{"formula": "β-Ga2O3 (010) surface without adsorbates", "case": "Ti atom (in Cl3Ti; bonded to 3 Cl, and to 2 O of the surface) of the adsorbed product of the step TiCl4 → TiCl3* + Cl*, coverage 0.73 per nm²", "xc": "r²SCAN ΔSCF on r²SCAN+rVV10 geometries", "remark": "not checked against measurements; the surface is metastable, as it has a lower form; the product may have lower forms; less sure, as electrons probably drifted into a level that the hole pulls down; less sure for a transition metal in a compound", "titanium 2p3/2 core-electron binding energy shift (ΔCEBE) from Ti bonded to 4 Cl in gaseous TiCl4 [eV]": -1.24, "screening term in ΔEB(Ti 2p3/2) relative to Ti bound to 4 Cl in TiCl4(g) [eV]": -1.42}
{"formula": "an O vacancy near the interface of Al2O3 on As-terminated In0.5Ga0.5As(001)", "case": "3.6 Å into the amorphous Al2O3 from interface 2, the lower As-terminated (001) face of In0.5Ga0.5As against Al2O3, at a site bonded to 3 Al", "xc": "DFT-r2SCAN", "remark": "one site in one model; includes a wider rearrangement of the stack; not converged with the cell's size; a lower structure may be missing; the same calculation in HSE06 missed its lab check", "effective correlation energy U_eff at charge state +1 [eV]": -1.33}
{"formula": "SiCl4* → SiCl3* + Cl* on a CoSi(100) slab (Co/Si-terminated) with a preadsorbed EtCp coverage of 1.9 nm⁻²", "case": "1.56 nm² cell", "xc": "RPBE//rev-vdW-DF2", "remark": "any barrier to entering the layer is left out; DFT didn't follow the whole path", "transition-state energy referenced to the vapor-phase reactant [eV]": 1.30}
{"formula": "CuAl2 (copper dialuminide)", "sg": "I4/mcm, No. 140", "case": "Ru_Cu-O_i pair, θ phase structure, 96-site supercell, 3.19 Å apart, sharing 2 host neighbours, O beside 4 Al", "xc": "RPBE on rescaled r²SCAN geometries", "remark": "not checked against measurements; may not be converged with the k-mesh", "binding energy (positive for attraction) [eV]": 0.027}
{"formula": "reconstruction of the F-bearing fluorinated (10-10) face of hexagonal wurtzite ZnO, after HF adsorption (6.0 molecules nm⁻²)", "case": "1.34 nm² cell", "xc": "HSE06//r²SCAN+rVV10", "remark": "a rebuilt layer, which a real surface needn't reach", "E_vac(modified) − E_vac(unmodified), each relative to the potential deep in the slab [eV]": -0.56}
{"formula": "diamond cubic Si", "sg": "Fd-3m", "case": "interstitial Si, net spin 1 μB at charge +1 and 0 μB at charge 0, in a metastable form at charge 0", "xc": "HSE06 + one-dimensional multiphonon theory", "remark": "one charge is never the lowest (negative U); one vibration describes it poorly; from an extrapolated curve; such values missed their lab check badly, and real capture can be far faster", "electron capture cross section by direct multiphonon emission at room temperature for the defect in charge state +1 [cm²]": 2.6e-14, "electron capture cross section by direct multiphonon emission at 150 K for the defect in charge state +1 [cm²]": 9e-15, "nonradiative electron capture coefficient at room temperature, direct multiphonon emission, for a center initially in charge state +1 [cm³/s]": 5.3e-07, "apparent activation energy for thermally activated electron capture, from σn(T) near 300 K, capture at charge +1 [eV]": 0.04, "direct multiphonon hole capture cross-section at room temperature, charge state 0 [cm²]": 1.2e-15, "direct multiphonon hole capture cross-section at 150 K, charge state 0 [cm²]": 4.6e-16}
{"formula": "first TS of acid hydrolysis of the Si–O bond of Si(OH)3–OSi(OSiH3)3 (SiO2 cluster model) with H3O⁺ in aqueous solution", "case": "3 further explicit waters, etchant at 1 mol/L, associative path; at this point: Si-O forms and H transfer", "xc": "ωB97M-V/SMD//B3LYP-D4", "WBI of the Si–O bond to the leaving group": 0.45, "IAO-derived charge of the silicon center [e]": 1.88, "partial charge on the leaving oxygen from intrinsic atomic orbital analysis [e]": -0.88, "Si-O WBO (bond being formed)": 0.36}
{"formula": "bare RuO2(110)", "case": "ordered monolayer of the carboxylic acid C13H26O2 (R-COOH → RCOO* + H*, R = dodecyl, H* on a surface anion), 2.55 molecules per nm², 1 per cell", "xc": "optB88-vdW on rev-vdW-DF2 geometries", "remark": "not checked against measurements; r2SCAN+rVV10's magnetism here may be an artefact; without spin, though the layer may be magnetic", "monolayer formation energy per molecule from the uncoated substrate and the vapor (negative values favorable) [eV]": -4.09}
{"formula": "one Br atom on free-standing monolayer h-BN, single B vacancy with 3 rim atoms replaced by O", "xc": "rev-vdW-DF2 on r²SCAN+rVV10 geometries", "remark": "r2SCAN+rVV10 missed the one such barrier measured; bonds of the sheet break open; the atom probably desorbs more easily than it passes; partly strain, at r2SCAN+rVV10's lattice constant", "through-sheet diffusion barrier measured from the landing position [eV]": 4.75}
{"formula": "TiC (titanium carbide)", "sg": "Fm-3m, No. 225", "case": "point defect Fe_C", "xc": "DFT-r2SCAN", "Fe Bader charge [e]": -0.41, "magnetic moment on the Fe atom [μB]": 1.46, "relaxation volume ΔV_rel [Å3]": 10.6, "d_min(Fe-Ti) [angstrom]": 2.12, "d_min(Fe-C) [angstrom]": 2.22}
{"formula": "hydroxylated α-Al2O3(0001), with 15.3 bridging OH per nm²", "case": "Al atom (bonded to 3 H and N, and to O of the surface) of intact adsorbed AlH3(NMe3), coverage 0.73 per nm²", "xc": "PBEsol ΔSCF on r²SCAN+rVV10 geometries", "remark": "its lab check passed, but had no case like this", "binding energy offset of the aluminum 2p3/2 photoemission peak from the substrate's own peak [eV]": 0.02}
{"formula": "reaction ZrCl4(gas) + 6 SiHCl3(gas) ⟶ ZrSi2(solid) + 4 SiCl4(gas) + 6 HCl(gas)", "xc": "RPBE//rev-vdW-DF2", "remark": "this method missed its lab check, putting depositions too far uphill", "electronic reaction energy ΔEr [eV]": 5.45, "thermodynamic driving force as ΔG of reaction at 200 °C, each gas at 1 bar [eV]": 4.00, "thermodynamic driving force as ΔG of reaction at 300 °C, each gas at 1 bar [eV]": 3.71, "thermodynamic driving force as ΔG of reaction at 400 °C, each gas at 1 bar [eV]": 3.43}
{"formula": "a-HfO2 surface at a coverage of 6.7 OH/nm²", "case": "band of the torsion of OH bonded to Hf (one mode per cell) at the reacting site before the step O-H* + HfCl4 → O-HfCl3* + HCl, 1.2 nm² cell", "xc": "r²SCAN+rVV10", "remark": "not checked against measurements; one small patch, and a learned potential made the glass", "out-of-plane IR intensity per cell [km/mol]": 29}
{"formula": "SiHI2–H bond-breaking step SiH2I2* → SiHI2* + H* on Si-terminated t-WSi2(112) with 6.4 CH nm⁻² preadsorbed", "case": "1.24 nm² cell", "xc": "harmonic transition-state theory on optB88-vdW//rev-vdW-DF2", "remark": "the same calculation in rev-vdW-DF2 missed its lab check on clean surfaces' barriers; the surface itself rearranges; the layer rearranges into a higher form than its reference, and a lower one may exist; the saddle is mainly another motion than the bond's breaking", "log10(kf/s⁻¹) at 200 °C": 5.6, "log10(kf/s⁻¹) at 300 °C": 6.7, "log10(kf/s⁻¹) at 400 °C": 7.5, "common logarithm of the rate constant of the back reaction in s⁻¹ per site, at 300 °C and unit coverages": -1.3}
{"formula": "clean W(110) single-crystal surface", "case": "ordered monolayer of the phosphonic acid C11H26NO3P (R-PO(OH)2 → RPO3H* + ½ H2, R = 11-aminoundecyl), 4.72 molecules per nm², 1 per cell", "xc": "rev-vdW-DF2", "remark": "this kind of calculation missed its lab check", "film thickness from the topmost atom of the uncoated substrate to the topmost atom of the monolayer, ignoring hydrogen [angstrom]": 15.8}
{"formula": "gaseous SiH(OSiH3)", "case": "name: hydrido(siloxo)silicon", "xc": "binary-encounter-Bethe (BEB) theory on Hartree-Fock orbitals with an ωB97M-V threshold", "remark": "this method missed its lab check", "maximum of the total ionization cross section σ_ion(E) for electron collisions [Å²]": 9.00}
{"formula": "amorphous In-Zn oxide (In:Zn = 1:3)", "case": "Zn atom (bonded to 4 O; 2.91 Å from the defect) at an O vacancy holding two H (charge +2; as one H on metal and a hydroxyl; the missing O was bonded to 3 In and 1 Zn; nearest metals Zn at 1.7 Å, In at 2.0 Å, In at 2.6 Å, In at 3.0 Å and In at 3.6 Å)", "xc": "HSE06 on r²SCAN geometries", "remark": "such values missed their lab check; a learned potential made the glass", "⁶⁷Zn C_Q [MHz]": -13.0}
{"formula": "the reaction N2H4* → NH2NH* + H* on Ru(0001) precovered with 3.1 Me-amd per nm²", "case": "1.59 nm² cell, Me-amd: N,N'-dimethylacetamidinate", "xc": "harmonic transition-state theory on optB88-vdW//rev-vdW-DF2", "remark": "the same calculation in rev-vdW-DF2 missed its lab check on clean surfaces' barriers; any barrier to entering the layer is left out", "log10 of the reactive sticking coefficient at 300 °C, neglecting site blocking by the layer": -4.0}
{"formula": "isolated Ni adatom on a 1T-HfSe2 monolayer", "xc": "r²SCAN+rVV10", "remark": "this method missed its lab check on barriers", "minimum activation energy for surface diffusion by hopping [eV]": 0.965}
{"formula": "interstitial H near the interface of Al2O3 on In-terminated InAs(001)", "case": "0.1 Å into the amorphous Al2O3 from interface 2, the lower cation-terminated (001) face of InAs against Al2O3, bonded to 1 O at charge +1, bonded to 1 O at charge -1", "xc": "TASK", "remark": "one site in one model; includes a wider rearrangement of the stack; the H stays a proton, with its electrons on the stack's own atoms; a charge may be bound only by the small cell; an unsure charge correction; the same calculation in HSE06 missed its lab check", "effective correlation energy U_eff at charge state 0 [eV]": -0.08}
{"formula": "polar Pca2₁ phase of HfO2 with 12.5 cat.% Al and 6.25 cat.% Mo", "case": "stress-free, one quasi-random Hf26Al4Mo2O64 cell, single domain, axis 1 the long one and 3 along the polarization as counted from fluorite", "xc": "DFT-r2SCAN", "remark": "not checked against measurements", "e33 [C/m2]": -2.15, "e31 [C/m2]": -4.02, "e32 [C/m2]": -1.89, "e15 [C/m2]": -0.80, "e24 [C/m2]": 0.36}
{"formula": "single rhodium adatom on rhodium (111) with antimony on a quarter of the top-layer lattice sites", "xc": "transition-state theory on RPBE with PBEsol's prefactor", "remark": "not checked against measurements; the added element's arrangement is assumed", "hop frequency per pathway in the easiest direction at 25 °C [s⁻¹]": 3.8e+09, "hop frequency per pathway in the easiest direction at 100 °C [s⁻¹]": 1.3e+10, "hop frequency per pathway in the easiest direction at 250 °C [s⁻¹]": 5.4e+10}
{"formula": "the transition state of the gas-phase ligand exchange Ti(CH3)Cl3 + AlH(CH3)2 → TiHCl3 + Al(CH3)3", "case": "singlet path, step 1 of 2", "xc": "ωB97X-D3(BJ)", "Ti–C distance (bond broken in the reaction) [angstrom]": 2.12, "Ti–C Mayer BO (bond cleaved in the reaction)": 1.04, "Al–H distance (bond broken in the reaction) [angstrom]": 1.68, "Al–H Mayer BO (bond cleaved in the reaction)": 0.43, "Ti–H distance (bond formed in the reaction) [angstrom]": 1.77, "Mayer bond order of the Ti–H bond formed in the reaction": 0.49}
{"formula": "α-cristobalite SiO2(101) with 4.9 single silanols per nm²", "case": "band of the rock of CH3 bonded to Si (mixed with the antisymmetric Si-C stretch of CH3 bonded to Si; the 2nd highest in wavenumber of 3 such; 2 modes per cell) at the reacting site before the step O-SiMe3* + HfCl4 → O-HfCl3* + SiMe3Cl (earlier: SiMe3(NMe2) binds at O-H and loses NMe2 as HNMe2), 1.6 nm² cell", "xc": "r²SCAN+rVV10", "remark": "not checked against measurements", "out-of-plane IR intensity per cell [km/mol]": 0.2}